Calculated properties

[r2SCAN molecular dynamics] (100)-oriented TiN with 5.6 × 10¹⁴ hydrogen atoms/cm² added to its bare surface, recoil ejection of NH2 from the surface, kick along the outward normal to the group NH2 as a whole, which has 2 N-Ti bonds to the surface and whose N lies 0.71 Å below the highest atom, 0.71 nm² cell at 0 K, one trajectory after a recoil of 4.055 eV: rise of the NH2 (at 8 fs) = 0.53 Å, rise of the NH2 (at 16.95 fs) = 1.02 Å, rise of the NH2 (at 30.45 fs) = 1.54 Å, rise of the NH2 (at 48.45 fs) = 2.03 Å, rise of the NH2 (at 70.95 fs) = 2.51 Å